Q: What does r2SCAN+rVV10 give for Sc-doped zinc-blende GaN (12.5% of cations replaced) (no applied stress, one SQS realization with cell contents Ga42Sc6N48)?
A: The effective coordination number of Ga is 4.0, the mean bond length of Ga is 1.951 Å, the effective coordination number of Sc is 4.0, the mean bond length of Sc is 2.063 Å, the effective coordination number of N is 4.0 and the mean bond length of N is 1.961 Å.

Q: What does r2SCAN meta-GGA give for the Be_B defect in c-BAs (q = -1)?
A: The on-site force constant of Be (in any direction) is 13.8 eV/Å².

Task: estimate the HSE06 on r2SCAN geometries result for an O atom (bonded to 1 In and 2 Ga; 2.74 Å from the defect) at an O vacancy holding one H (charge +1; as H on metal; the missing O was bonded to 2 Ga and 1 Zn; nearest metals Ga at 1.8 Å, Zn at 2.0 Å, Ga at 2.7 Å, Zn at 3.1 Å and Zn at 3.6 Å) in low-density amorphous InGaZnO4 (5.24 g/cm³) (remark: such values missed their lab check; a learned potential made the glass).
Answer: quadrupole coupling C_Q of ¹⁷O 5.33 MHz

Q: What does harmonic transition-state theory on r2SCAN+rVV10//rev-vdW-DF2 give for CH3N(C)CH2* → CH3NC* + CH2* on Mo(110) (remark: the same calculation in rev-vdW-DF2 missed its lab check on barriers)?
A: The log10 of the forward rate constant in s⁻¹ (200 °C) is 7.7, the log10 of the forward rate constant in s⁻¹ (300 °C) is 8.8, the log10 of the forward rate constant in s⁻¹ (400 °C) is 9.5 and the log10 of the backward rate constant in s⁻¹ (300 °C, per site at unit coverages) is -3.3.